{"formula": "SeTe3Zn4", "sg": "P4/mmm, #123", "xc": "SevenNet-0 (machine-learned potential)", "single-crystal elastic constant C44 [GPa]": 11.30, "ν (Hill average)": 0.357, "polycrystalline longitudinal elastic wave velocity v_l [km s⁻¹]": 3.338, "aggregate shear-wave velocity V_S [km s⁻¹]": 1.573, "Debye temperature Θ_D from the average sound velocity [K]": 185.6}
{"formula": "BiCsNa2", "sg": "Pmmn, #59", "xc": "HSE06", "d_max from Na to its first coordination shell [Å]": 3.285}
{"formula": "CsHI2", "sg": "C2/c", "xc": "TASK", "hole effective mass m_h* harmonically averaged over directions [m₀]": 1.185}
{"formula": "CsAgAu2Se2", "sg": "C2/m", "xc": "optB88-vdW", "remark": "doubtful: it relaxed to a cell whose proportions differ from the given one's by over 8%", "average volume per atom [Å^3/atom]": 31.3}